DFT results

CuAuSn3 (P-1)
functional: r2SCAN
width of the energy range where the principal components of Re ε differ in sign: 0.00 eV
mean ε2 over 800–2500 nm (interband only, no Drude term): 74